SnAg<sub>2</sub>SSe<sub>2</sub> in Cmc2<sub>1</sub>, orthorhombic
functional: PBEsol
remark: without LO-TO splitting
highest-frequency Γ mode without LO–TO splitting: 287 cm^-1

RbMoTeO6 in P312
functional: PET-MAD-S 1.6 (machine-learned potential)
remark: without LO-TO splitting
highest-frequency Γ mode without LO–TO splitting: 688 cm^-1

scandium gallium oxide ScGaO<sub>3</sub> in C2/c, monoclinic
functional: PBEsol
remark: without LO-TO splitting
highest-frequency Γ mode without LO–TO splitting: 727 cm^-1

CoNi<sub>3</sub>Al<sub>3</sub> intermetallic in Imm2, orthorhombic
functional: PBEsol
remark: without LO-TO splitting
highest-frequency Γ mode without LO–TO splitting: 378 cm^-1